A Zr-on-Ga substitution in gallium(III) arsenide (charge 0, spin 1/2, about D2 symmetry, nucleus: As with 4 Ga at 2.44 to 2.45 Å, 6.22 Å from the atom with the most spin, mean of 4 alike) was studied in HSE06 (remark: the isotropic part lacks core polarization; in a test radical the isotropic part was over 25% off the all-electron value), where its smallest-magnitude principal value of the ⁷⁵As hyperfine tensor equals 8.01 MHz, its ⁷⁵As hyperfine principal component A$_{2}$ (ordered by magnitude) equals 8.26 MHz and its largest-magnitude principal value of the ⁷⁵As hyperfine tensor equals 10.7 MHz.
As on C's site next to interstitial C in C (Fd-3m) (charge +2, spin 1/2, about Cs symmetry, nucleus: As with 4 C at 1.78 to 1.82 Å, part of the defect, 2.35 Å from the atom with the most spin) was studied in HSE06 (remark: the isotropic part lacks core polarization; in a test radical the isotropic part was over 25% off the all-electron value), where its smallest-magnitude principal value of the ⁷⁵As hyperfine tensor equals -36.3 MHz, its ⁷⁵As hyperfine principal component A$_{2}$ (ordered by magnitude) equals -40.2 MHz and its largest-magnitude principal value of the ⁷⁵As hyperfine tensor equals -51.2 MHz.
As on O's site in bixbyite In2O3 (Ia-3) (charge +2, spin 1/2, about C1 symmetry, nucleus: As with 1 O at 1.79 Å and 3 In at 2.43 to 2.76 Å, part of the defect and with the most spin) was studied in HSE06 (remark: this charge is never the stable one; the isotropic part lacks core polarization; in a test radical the isotropic part was over 25% off the all-electron value), where its smallest-magnitude principal value of the ⁷⁵As hyperfine tensor equals -260 MHz, its ⁷⁵As hyperfine principal component A$_{2}$ (ordered by magnitude) equals -271 MHz and its largest-magnitude principal value of the ⁷⁵As hyperfine tensor equals 411 MHz.